Simulation summary

When rhombohedral LiSr3FeO6 (R-3c, no. 167) is calculated with r²SCAN+U, the electron mass (in the ab plane) is 5.8 m_e and the electron mass (along c) is 6.1 m_e. When trigonal AgNiPuO6 (P-31c, no. 163) is calculated with r²SCAN+U, the field gradient Vzz (O) is -7.71 ×10²¹ V/m², the field gradient's asymmetry (O) is 0.66, the quadrupole coupling size (O) is 4.77 MHz and the highest NQR line (O) is 1.34 MHz.